First-principles data

indium at the coincidence-lattice interface of copper (111) with the nitrogen-terminated (0001) face of WC-type TaN, substituting for Cu 2.9 Å from the interface plane, one solute atom per 0.66 nm², matched at 4:3 surface cells, rotated by 30°, TaN strained by -0.6% and -0.6% | r2SCAN (remark: not checked against measurements; an idealized interface, with no sites tried inside the TaN) | solute segregation energy, referenced to a substitutional site in bulk Cu (negative values favour segregation): 0.07 eV
fcc Cu Σ3(111)[1-10] symmetrical tilt grain boundary with Ag solute, one segregated atom for every 0.66 nm² of boundary | r2SCAN (remark: this method missed its lab check) | solute binding energy at the most stable site relative to a substitutional site in bulk Cu, negative if bound: 0.00 eV